| Crystal | Symmetry | Case | Theory | Remark | Result |
|---|---|---|---|---|---|
| Bi2PoSe2 | R3m | - | optB86b-vdW | - | mean electron mass 0.21 electron masses |
| Sn5S6 | C2/m | (110) surface, 11.8 Å film | DFT-HSE06 | doubtful: the cells may differ in a second way, such as a distortion that only some of them made, so their differences needn't come from the stated change | calculated band gap 1.44 eV |
| Sr2Pd3CuSb4 | P-4m2 | Bi substituting for Sb (site 3 of 3), 1 in 16 | BEEF-vdW | doubtful: it includes the strain energy of another functional's geometry | substitution energy 0.52 eV |
| HfNb2VC4 | I4/mmm | (100) surface, 8.9 Å film | DFT-HSE06 | doubtful: it includes the strain energy of another functional's geometry | surface energy 1.39 J/m² |